Within RPBE, O₂Si (space group No. 136) (rutile-type, [001] uniaxial tension, all other stress components relaxed) (remark: the same calculation in r2SCAN missed its lab check; in r2SCAN an instability sets in before the peak) is found to have an ideal tensile strength (first peak of the true stress) of 54.8 GPa.

Within GGA-PBEsol, Mo₃Si (space group No. 223) (Cr₃Si-type phase, stretched in the [110] direction under uniaxial stress conditions) (remark: the same calculation in r2SCAN missed its lab check; in r2SCAN an instability sets in before the peak) is found to have an ideal tensile strength (first peak of the true stress) of 32.5 GPa.

Within HSE06 on r²SCAN geometries, CaO (space group No. 225) (under [100] uniaxial tensile stress) (remark: the same calculation in r2SCAN missed its lab check; in r2SCAN an instability sets in before the peak) is found to have an ideal tensile strength (estimated at r2SCAN's peak strain) of 11.9 GPa.

A1 (fcc) Cu as an ideal crystal (T = 0 K, uniaxial strain along the (114) normal, lateral lattice fixed and shear held at zero, smallest cell, slip excluded) was studied in GGA-PBEsol (remark: not checked against measurements), where its ideal tensile strength (the highest normal stress) equals 24.9 GPa.

Within GGA-PBEsol, an ordered alloy with As on 1 of 16 Ge sites in Ge (space group Fd-3m) (neutral Ge15As cell of symmetry F-43m, in tension along [111], other stresses relaxed) (remark: not checked against measurements; earlier instabilities weren't tested) is found to have an ideal tensile strength (first peak of the true stress) of 12.0 GPa, an engineering tensile strain at the peak stress of 18.6 % and a change in the ideal tensile strength from the pure host's of -11.4 %.

RuSi (space group No. 221) ([100] tensile test under a steady hydrostatic tensile preload of 2 GPa, otherwise free to deform, stress and strain zeroed after preloading) was studied in RPBE (remark: not checked against measurements; in r2SCAN an instability sets in before the peak), where its ideal tensile strength (first peak of the true stress) equals 24.9 GPa and its engineering tensile strain at the peak stress equals 10 %.

LiF (space group Fm-3m) (in tension along [100], other stresses relaxed) was studied in HSE06 on r²SCAN geometries (remark: the same calculation in r2SCAN missed its lab check; in r2SCAN an instability sets in before the peak), where its ideal tensile strength (estimated at r2SCAN's peak strain) equals 5.84 GPa.

Co (space group No. 194) (under [101̄0] uniaxial tensile stress) was studied in RPBE (remark: the same calculation in PBEsol missed its lab check; in PBEsol an instability sets in before the peak), where its ideal tensile strength (first peak of the true stress) equals 24.7 GPa.

SnO (space group P4/nmm) (litharge structure, in tension along [001], other stresses relaxed) was studied in r²SCAN+rVV10 (remark: this method missed its lab check), where its ideal tensile strength (first peak of the true stress) equals 1.98 GPa and its ratio of the ideal strength to the Young's modulus equals 0.070.

Within GGA-PBEsol, CSi (space group No. 186) (6H structure, tensile strain applied along [21̄1̄0], other strain components free to relax) (remark: the same calculation in r2SCAN missed its lab check) is found to have an ideal tensile strength (first peak of the true stress) of 55.0 GPa.

An ordered alloy formed by replacing 1 out of every 16 Mo atoms with Fe in Mo (space group No. 229) (Mo₁₅Fe (Pm-3m), neutral cell, [100] uniaxial tension with lateral and shear stresses relaxed) was studied in GGA-PBEsol (remark: not checked against measurements; earlier instabilities weren't tested), where its ideal tensile strength (first peak of the true stress) equals 26.6 GPa, its engineering tensile strain at the peak stress equals 12 % and its change in the ideal tensile strength from the pure host's equals -11.8 %.

Within GGA-PBEsol, Rh₂Si (space group No. 62) (Co₂Si structure with b < a < c, under uniaxial tensile stress in the [100] direction) (remark: the same calculation in r2SCAN missed its lab check) is found to have an ideal tensile strength (first peak of the true stress) of 14.1 GPa.

An ordered alloy formed by replacing 1 out of every 8 Ga atoms with Si in GaN (space group No. 186) (wurtzite-type, uncharged Ga₇SiN₈ cell in space group P3m1, [0001] tensile loading with all other stresses relaxed to zero) was studied in r²SCAN (remark: not checked against measurements; earlier instabilities weren't tested), where its ideal tensile strength (first peak of the true stress) equals 23.9 GPa, its engineering tensile strain at the peak stress equals 12.5 % and its change in the ideal tensile strength from the pure host's equals -31.0 %.

An ordered alloy with S on 1 of 16 W sites in W (space group Im-3m) (neutral W15S cell of symmetry P4mm, in tension along [100], other stresses relaxed) was studied in GGA-PBEsol (remark: not checked against measurements; the cell distorts with no load, and only one orientation of that was followed; earlier instabilities weren't tested), where its ideal tensile strength (first peak of the true stress) equals 22.8 GPa, its engineering tensile strain at the peak stress equals 11.2 % and its change in the ideal tensile strength from the pure host's equals -23.4 %.

An ordered alloy formed by replacing 1 out of every 8 In atoms with Y in InP (space group No. 216) (In₇YP₈ (F4̄3m), uncharged cell, stretched in the [111] direction with all other strains free to relax) was studied in r²SCAN (remark: not checked against measurements; earlier instabilities weren't tested), where its ideal tensile strength (first peak of the true stress) equals 10.7 GPa, its engineering tensile strain at the peak stress equals 15.8 % and its change in the ideal tensile strength from the pure host's equals -15.0 %.

Si2N2O (space group Cmc21) (sinoite structure, axes c < b < a, in tension along [001], other stresses relaxed) was studied in RPBE (remark: the same calculation in r2SCAN missed its lab check), where its ideal tensile strength (first peak of the true stress) equals 41.8 GPa.